We ran PET-MAD-S 1.6 (machine-learned potential) on B substituting for C in TaNb2CN2 (space group P3m1) (1 in 4) and found that its ΔE_sub is 1.0 eV.
When Zn substituting for Pd (9-fold site) in YPdAl (space group P31m) (1 in 9) is calculated with AM05 (remark: doubtful: it includes the strain energy of another functional's geometry), the ΔE_sub is 1.1 eV.
When the point defect Bi_Pb (site 3 of 3) in Pb6SeTe5 (space group #164) (site fraction 1/18) is calculated with r2SCAN, the ΔE_sub is 1.4 eV.
When the point defect Sb_As (next to 4 Ga) in AlAs4Ga2In (space group #160) (site fraction 1/16) is calculated with r2SCAN+rVV10 (remark: doubtful: it includes the strain energy of another functional's geometry), the ΔE_sub is 0.6 eV.
We ran PBE on the point defect Zn_Al (11-fold site) in Al3Cu2 (space group #164) (+1.6% (0001) epitaxial strain, dopant fraction 1/27) (remark: doubtful) and found that its ΔE_sub is -0.1 eV.
When the point defect Ge_P (next to 4 Al) in Al2AsInP2 (space group #156) (site fraction 1/8) is calculated with PBEsol, the ΔE_sub is 1.8 eV.
When the point defect Pb_Ga (site 4 of 8) in As7Ga8Sb (space group #8) (site fraction 1/24) is calculated with PET-OMat-S (machine-learned potential), the ΔE_sub is 1.4 eV.
When Na substituting for K (8-fold site) in K3TaO8 (space group I-42m) (1 in 6) is calculated with LDA (remark: doubtful: it includes the strain energy of another functional's geometry), the ΔE_sub is 0.7 eV.
We ran PBE on In substituting for Sn in Ba2SnO4 (space group I4/mmm) (1 in 5) and found that its ΔE_sub is 2.2 eV.
We ran LDA on the point defect Sn_In in InN4Sc3 (space group #139) (site fraction 1/4) (remark: doubtful: it includes the strain energy of another functional's geometry) and found that its ΔE_sub is 0.6 eV.
We ran r2SCAN on the point defect Ba_Pb in beta-lead(II) fluoride (site fraction 1/8) and found that its ΔE_sub is -4.8 eV.
When C substituting for N (site 2 of 4) in MoWN2 (space group P3m1) (1 in 16) is calculated with r2SCAN+D3(BJ)-ATM, the ΔE_sub is 0.2 eV.